Calculations on TiPt3 [I4/mmm] with HSE12s yield a calculated band gap of 0.00 eV. Calculations on magnesium boron nitride [P4/mmm] (biaxially strained by -1% in the (001) plane) with hybrid DFT (HSE06) yield a calculated band gap of 1.37 eV. With DFT (LDA), we obtain for CaSn2Te3 [Immm] a calculated band gap of 0.48 eV. With hybrid DFT (HSE06), we obtain for Ag2MnSnSe4 [I-42m] (using the Ag2CdSnSe4 cell parameters) a calculated band gap of 0.79 eV. With PBEsol+SOC, we obtain for BaPtGa [P6_3/mmc] a calculated band gap of 0.00 eV. Calculations on SrGe2Te3 [P-3m1] with optB88-vdW yield a calculated band gap of 1.18 eV. Calculations on ScMnPt2 [I4/mmm] with hybrid DFT (HSE06) yield a calculated band gap of 0.00 eV. Calculations on LaYO4 [P1] (+4.5% biaxial strain in the (010) plane) with PBEsol0 yield a calculated band gap of 5.04 eV. With DFT (r2SCAN), we obtain for Mn5FeAl3 [Fmm2] a calculated band gap of 0.00 eV. With hybrid DFT (HSE06), we obtain for AlInWO6 [P312] (biaxially strained by +2% in the (10-10) plane) a calculated band gap of 3.63 eV. With PBEsol+DMFT, we obtain for BaFeAsO6 [P312] (remark: not the ground state) a calculated band gap of 1.93 eV. With hybrid DFT (HSE06), we obtain for CGe12Si3 [P3m1] a calculated band gap of 0.00 eV. Calculations on BaSrW2O8 [I-4] with DD-r2SCANH yield a calculated band gap of 7.69 eV. Calculations on GaBiSbInO6 [R3] (under 2 GPa pressure) with evGW@r2SCAN yield a calculated band gap of 4.55 eV. Calculations on TiPtSi [P-62m] with HISS yield a calculated band gap of 0.00 eV. With SCAN+rVV10, we obtain for nickel perrhenate [P-3m1] ((0001) biaxial strain, ε∥ = +3%, ε⊥ = 0) a calculated band gap of 3.18 eV.